Calculated properties

crystal, symmetry, system, functional, remark, "E_b of interstitial H to the vacancy (no ZPE, E_b > 0 for attraction) [eV]", "E_b(H–vacancy) for interstitial H (positive = bound, incl. r²SCAN ZPE) [eV]"
IrO2, P4_2/mnm, "H bound to the Ir vacancy, H next to 1 O", RPBE on rescaled r²SCAN geometries, not checked against measurements, 1.59, 1.63